Simulation summary

Within HSE06 ΔSCF on r2SCAN geometries, Ga-site Be adjacent to Ga-site Si (Be_Ga–Si_Ga) in monoclinic gallium oxide (charge 0, on the Ga site with 4 O at 1.84 to 1.87 Å, atom: Be with 4 O at 1.65 to 1.78 Å, part of the defect) (remark: such values missed their lab check, which had only other elements) is found to have a Be 1s core-level shift with respect to Be_Ga in the -1 charge state of 0.70 eV.